LaSc3Co4Ge2Si2 (space group I4mm) by DFT-PBEsol → calculated bandgap energy 0.00 eV
V5Cr4 (space group I4/mmm), (110) surface, 18.4 Å film by DFT-HSE06 (remark: doubtful: it includes the strain energy of another functional's geometry) → surface energy per unit area 3.09 J/m2
Ga6Se5S (space group Cm), isolated sheet, 1-layer slab by HSE06+D3(BJ) (remark: doubtful) → ionization potential 6.42 eV
IrSrSi (space group P213), (001) surface, slab thickness = 6.4 Å by DFT-r2SCAN → surface energy per unit area 1.20 J/m2
MoCuO4-III, carbon dopant on an oxygen site (next to 2 Cu and 1 Mo), sublattice concentration 1/16 by LDA+U (remark: not the ground state) → density of states within about 0.4 eV of the Fermi energy 0.173 states/eV per atom, spin polarization near the Fermi level -17.66 %, total magnetic moment per cell 1.892 Bohr magnetons, maximum spin magnetic moment on a single atom 0.659 Bohr magnetons
TiSnSe4 (space group P-1), Hf substituting for Sn, 1 in 4 by r2SCAN+D3(BJ) (remark: doubtful: the cells may differ in a second way, such as a distortion that only some of them made, so their differences needn't come from the stated change) → density of states within about 0.4 eV of the Fermi energy 0.230 states/eV per atom
SnAg2Ba2 (space group C2/c), (010) surface, slab thickness = 9.4 Å by PET-MAD-S 1.6 (machine-learned potential) → surface energy per unit area 0.69 J/m2
Zr2IrZn (space group P21/m) by OFR2 → calculated bandgap energy 0.00 eV
In2Ga5PAs6 (space group R3m) by DFT-r2SCAN → calculated widest DOS gap near the Fermi level E_F 0.352 eV, calculated energy gap between occupied and unoccupied states 0.352 eV
PtNiLa2O6 (space group C2/m), gallium dopant on a nickel site, sublattice concentration 1/4 by r2SCANh (remark: not the ground state; doubtful: the moment doesn't fit the electron count, so bands are partly filled on this k-mesh) → calculated widest DOS gap near the Fermi level E_F 2.186 eV, calculated energy gap between occupied and unoccupied states 0.000 eV, total magnetic moment per cell 5.5 Bohr magnetons, maximum spin magnetic moment on a single atom 1.669 Bohr magnetons
In4IrLa (space group Pmma) by optB88-vdW (remark: doubtful: the average over energy may be far from the value at the Fermi level itself, and can even change the other way) → density of states within about 0.4 eV of the Fermi energy 0.416 states/eV per atom
Cs4Ag2PBi (space group Amm2), neutral bismuth-on-silver antisite, 32-atom supercell, referenced to the pure elements by DFT-HSE06 (remark: doubtful: it includes the strain energy of another functional's geometry) → E_form 0.56 eV
BiSnIn, (100) surface slab, t ≈ 9 Å, outermost In atoms replaced with Au by DFT-PBEsol (remark: doubtful) → density of states within about 0.2 eV of the Fermi energy 0.527 states/eV per atom
BaC2 (space group C2/c) by DFT-r2SCAN → calculated widest DOS gap near the Fermi level E_F 2.330 eV, calculated energy gap between occupied and unoccupied states 2.330 eV
Cd5S3Te2 (space group Cm), Cl substituting for S (site 3 of 3), 1 in 9 by DFT-HSE06 (remark: doubtful: it includes the strain energy of another functional's geometry) → substitution energy 0.80 eV
Ga4Zn4Y3 (space group C2/m), neutral zinc vacancy, 33-atom supercell, referenced to the pure elements by DFT (LDA) (remark: doubtful: it includes the strain energy of another functional's geometry) → E_form 1.38 eV
ZrNi2Ge2 (space group P4/nmm), aluminum dopant on a germanium site (5-fold site), sublattice concentration 1/16 by DFT-r2SCAN → length of lattice vector a 3.851 Å, cell parameter along the c axis 9.851 Å, average of the 5 shortest interatomic distances from the doping site 2.330 Å, volumetric strain based on volume per atom 0.134 %
LiP (space group P21/c), (010) surface, slab thickness = 4.9 Å by DFT-r2SCAN → conduction band minimum below the vacuum level 4.06 eV
B20 NiSi (space group P213), Be substituting for Ni, 1 in 16 by OFR2 → density of states within about 0.4 eV of the Fermi energy 0.387 states/eV per atom
W2P3 (space group C2/m) by PET-OMAD-S (machine-learned potential) → bulk modulus B 147 GPa
MnSi2 (space group I4/mmm) by DFT-PBEsol → calculated bandgap energy 0.00 eV
Sn3RuLa (space group I4mm), (100) surface, slab thickness = 9.5 Å by DFT-r2SCAN → mean NN distance 2.737 Å, vertical distance between the film's topmost and bottommost nuclei 7.701 Å, minimum atomic pair distance r_min 2.551 Å
NiTi2 (space group Fd-3m) by SevenNet-0 (machine-learned potential) → E_form -0.33 eV atom⁻¹ [measured: formation enthalpy -80.4 kJ/mol (298 K)]
CdCaBaPAs (space group Cmc21), (100) surface, slab thickness = 8.7 Å by HSEsol → calculated bandgap energy 1.30 eV
Rb2NaRhF6 (space group Fm-3m), (110) surface, 9.0 Å film by DFT-HSE06 → calculated E_g^dir 3.950 eV
TaW2SnS8, neutral S vacancy (next to 1 Ta and 2 W) in a sheet, 36-atom cell by optPBE-vdW → density of states within about 0.4 eV of the Fermi energy 0.362 states/eV per atom
PtIr3Zr2Si4 (space group C222), titanium dopant on a zirconium site, sublattice concentration 1/6 by optB88-vdW (remark: doubtful: it includes the strain energy of another functional's geometry) → substitution energy 1.22 eV
RuY8 (space group P-62m) by DFT-r2SCAN → length of lattice vector a 9.080 Å, cell parameter along the c axis 3.784 Å
PbCa (space group P4/mmm) by DFT-r2SCAN → E_form -0.66 eV atom⁻¹ [measured: formation enthalpy -28.6 kcal/mol (298 K)]
SnIn5Sb3Te (space group P1), neutral antimony vacancy (site 1 of 3), 30-atom supercell, referenced to the pure elements by SevenNet-l3i5 (machine-learned potential) → E_form 1.28 eV
BeHgS2 (space group Pna21) by MACE-MPA-0 (machine-learned potential) → V/N 19.5 Å³/atom
LaNiGe (space group P63/mmc), neutral La vacancy, 24-atom cell by SCAN → density of states within about 0.4 eV of the Fermi energy 0.919 states/eV per atom